compound  space group  case  theory  result
monoclinic Sn₃Mn₂O₈  C2/m, No. 12  -  PBEsol+DMFT at 600 K with no U on the anions  photon energy at which an insulator's absorption reaches 5 per μm by DMFT 3.0 eV; absorption coefficient at 633 nm by DMFT 1.2 per μm; reflectance at 633 nm by DMFT 13 %; gap of the paramagnet in DMFT's optics 1.1 eV; solar absorptance of an insulator's 200 nm film by DMFT 21 %
orthorhombic Ir₂Hf₃Y  Fmm2, No. 42  -  r2SCAN  bulk modulus 139 GPa
rhombohedral Zr₂GeTe  R3m, No. 160  -  r2SCAN+rVV10  volume 22.5 Å³/atom
Sc2SeS2  Immm  -  AMSET without the carriers' screening of phonons (r2SCAN's bands fitted to HSE06's, with spin-orbit coupling)  share of polar phonons in the pure crystal's scattering of electrons at 600 K 98 %; ratio of the best axis's peak power factor with electrons at 600 K by AMSET to the worst axis's at that doping 1.7; peak power factor with electrons at 600 K by AMSET along the best axis 19.8 μW/(cm K²); conductivity with 10¹⁹ electrons per cm³ at 600 K by AMSET 26 S/cm; mobility with 10¹⁹ electrons per cm³ at 600 K by AMSET 16 cm²/(V s)
orthorhombic Al₂Ba₃P₄  Pnma, No. 62  -  r2SCAN  shear modulus 26 GPa; Young's modulus 65 GPa
hexagonal VHfB₄  P6/mmm, No. 191  -  linear response in PBEsol  electron-phonon coupling λ 0.32
monoclinic SnMgNa₂Te₄  C2, No. 5  -  r2SCAN+rVV10 with independent particles and G0W0's gap  spread of the onset of absorption between polarisations 0.18 eV; electronic permittivity by independent particles 6.38; limiting solar efficiency of a film 30 nm thick 6.3 %; absorption coefficient at 589 nm 0.00 per μm
MnP-type palladium monogermanide  Pnma, No. 62  -  PBEsol  logarithmic mean energy of the phonons that couple 13.0 meV; product of λ and the phonons' mean square energy 72 meV²
hexagonal Hg₆LaCa  P6̄m2, No. 187  -  r2SCAN  spin polarisation of the current, negative for the minority spin 0.00 %; lowest plasma frequency of any direction 4.39 eV; highest plasma frequency of any direction 4.52 eV; resistivity times mean free path 14.9 10⁻¹⁶ Ω m²; resistivity times mean free path, along the best axis 14.5 10⁻¹⁶ Ω m²; resistivity times mean free path, along the worst axis 15.1 10⁻¹⁶ Ω m²
rhombohedral calcium nitride chloride  R3̄m, No. 166  temperature: 300, grain: 20, mass of: Cl, mass: 111.2  Boltzmann equation in r2SCAN, with Cl's mass set to 111.2  share of the lattice thermal conductivity that is tunnelling between modes at 300 K by the Boltzmann equation in r2SCAN, with one element's mass changed 2.61 %; share of the heat-carrying phonons' scattering that is by four-phonon collisions at 300 K by the Boltzmann equation in r2SCAN, with one element's mass changed 9.1 %; free path beyond which half of the heat is carried at 300 K by the Boltzmann equation in r2SCAN, with one element's mass changed 12.2 nm; lattice thermal conductivity along a at 300 K by the Boltzmann equation in r2SCAN, with one element's mass changed 6.08 W/(m K); lattice thermal conductivity along b at 300 K by the Boltzmann equation in r2SCAN, with one element's mass changed 6.08 W/(m K); lattice thermal conductivity along c at 300 K by the Boltzmann equation in r2SCAN, with one element's mass changed 3.65 W/(m K)
Y5P4Se  Immm  -  phonons alone in r2SCAN, at 300 K  mean free path of electrons at 300 K in r2SCAN, with any correction for spin-orbit coupling 19.2 nm; phonon-limited resistivity at 300 K in r2SCAN, with any correction for spin-orbit coupling 17.70 μΩ cm
ThHf2Co9  R-3m  (0001) surface  r2SCAN  surface energy 2.09 J/m2
orthorhombic Zr₄ON₃(0 1 0) slab  Cmmm, No. 65  -  r2SCAN  surface energy 1.58 J/m2
trigonal V₂InCl₆  P3̄1m, No. 162  -  r2SCAN  volume 26.2 Å³/atom
trigonal Co₂CaF₆  P3̄1m, No. 162  -  Boltzmann equation in r2SCAN+U  share of the lattice thermal conductivity that is tunnelling between modes at 300 K by the Boltzmann equation in r2SCAN+U 7.16 %; mean width of the phonons, as a share of their frequency, in r2SCAN+U at 300 K 2.4 %
scheelite-type silver pertechnetate  -  -  HSE06  calculated band gap 2.55 eV